DFT results

1. BaSr2Zn [P4/mmm], (110) surface, 5.6 Å film: r²SCAN γ_surf 0.39 J/m^2
2. Sc4PdGa3 [P4/mmm], (110) surface, 9.4 Å film: HSE06 (remark: doubtful: it includes the strain energy of another functional's geometry) γ_surf 1.28 J/m^2
3. monoclinic CdSnAsSb(010) surface [Cc], slab thickness = 4.5 Å: PBEsol γ_surf 0.42 J/m^2
4. hexagonal Mn3Fe(10-11) surface [P63/mmc], slab thickness = 11.5 Å: MS1 (remark: doubtful: it includes the strain energy of another functional's geometry) γ_surf 3.49 J/m^2
5. tetragonal La2SnO(001) surface [P4/nmm], slab thickness = 9.2 Å: r2SCAN+D3(BJ) γ_surf 0.63 J/m^2
6. tetragonal Fr5HF4(110) surface [I4/m], slab thickness = 13.7 Å: HSE12+SOC (remark: doubtful: it includes the strain energy of another functional's geometry) γ_surf 0.16 J/m^2
7. rhombohedral HgSbAs(11-20) surface [R3m], slab thickness = 3.9 Å: HSE06 (remark: doubtful: it includes the strain energy of another functional's geometry) γ_surf 0.28 J/m^2
8. monoclinic Ta6WC7(001) surface [C2/m], slab thickness = 13.9 Å: WC (remark: doubtful: it includes the strain energy of another functional's geometry) γ_surf 2.68 J/m^2
9. monoclinic Au5Cu4Ga2(100) surface [C2/m], slab thickness = 4.3 Å: PET-OMat-S (machine-learned potential) γ_surf 1.04 J/m^2
10. Mo2CrRuN4 [P-3m1], (10-10) surface, 7.3 Å film: r²SCAN (remark: doubtful: the reference from which the result counts may be unsound) γ_surf 1.44 J/m^2
11. tetragonal In2Ga2BAs5(100) surface [I-4m2], slab thickness = 7.9 Å: r²SCAN γ_surf 0.56 J/m^2
12. tetragonal Ca2Sn2AsP(110) surface [P4mm], slab thickness = 8.9 Å: HSE06 (remark: doubtful: it includes the strain energy of another functional's geometry) γ_surf 0.42 J/m^2
13. tetragonal BaSr3Sb2O(100) surface [I4mm], slab thickness = 7.4 Å: PBEsol γ_surf 0.80 J/m^2
14. tetragonal La2Pd4P3(100) surface [I-4m2], slab thickness = 4.2 Å: mBEEF (remark: doubtful: it includes the strain energy of another functional's geometry) γ_surf 1.19 J/m^2
15. MgHfZrPd [P4mm], (110) surface, 9.2 Å film: HSE06 (remark: doubtful: it includes the strain energy of another functional's geometry) γ_surf 1.63 J/m^2
16. HfCoAl [P-62m], (10-10) surface, 11.8 Å film: PET-OMat-S (machine-learned potential) γ_surf 1.96 J/m^2